Calculated properties

| Formula | Symmetry | Method | Result |
|---|---|---|---|
| Y4InS2 | Cmcm | r2SCAN+rVV10 | nearest neighbours (Y–S) 2.69 Å; nearest neighbours (Y–In) 3.08 Å |
| Mg<sub>14</sub>CoSn | P-6m2 | DFT-r2SCAN | nearest neighbours (Mg–Co) 2.98 Å; nearest neighbours (Mg–Mg) 3.03 Å; nearest neighbours (Mg–Sn) 3.13 Å |
| AuAlSn | P4/nmm | DFT-r2SCAN | nearest neighbours (Au–Al) 2.61 Å; nearest neighbours (Au–Sn) 2.86 Å |
| Zr<sub>4</sub>RuRh<sub>3</sub> | P4/mmm | DFT-r2SCAN | nearest neighbours (Zr–Rh) 2.83 Å; nearest neighbours (Zr–Ru) 2.83 Å |
| SrPd<sub>2</sub>GeSi | I4mm | DFT-r2SCAN | nearest neighbours (Pd–Si) 2.46 Å; nearest neighbours (Pd–Ge) 2.55 Å; nearest neighbours (Sr–Pd) 3.30 Å |
| K<sub>2</sub>SrMgCl<sub>6</sub> | P2<sub>1</sub>/c | r2SCAN+rVV10 | nearest neighbours (Mg–Cl) 2.50 Å; nearest neighbours (Sr–Cl) 2.84 Å; nearest neighbours (K–Cl) 3.11 Å |
| PdPt<sub>4</sub>Cu<sub>4</sub> | I4/mmm | DFT-r2SCAN | nearest neighbours (Cu–Cu) 2.56 Å; nearest neighbours (Pt–Cu) 2.64 Å; nearest neighbours (Pd–Cu) 2.72 Å |
| Pb3HgBr6 | P21/m | r2SCAN+rVV10 | nearest neighbours (Pb–Br) 2.98 Å; nearest neighbours (Hg–Br) 3.37 Å |
| Pd<sub>4</sub>PtSn<sub>10</sub> | R-3m | DFT-r2SCAN | nearest neighbours (Pd–Sn) 2.78 Å; nearest neighbours (Pt–Sn) 2.81 Å |
| HfRh<sub>2</sub>Cu | P4/mmm | DFT-r2SCAN | nearest neighbours (Hf–Rh) 2.70 Å; nearest neighbours (Rh–Cu) 2.70 Å |
| HoB<sub>6</sub> | Pm-3m | DFT-r2SCAN | nearest neighbours (B–B) 1.62 Å; nearest neighbours (Ho–B) 2.99 Å |
| CaCu<sub>2</sub>F<sub>8</sub> | I422 | DFT-r2SCAN | nearest neighbours (Cu–F) 1.75 Å; nearest neighbours (Ca–F) 2.35 Å |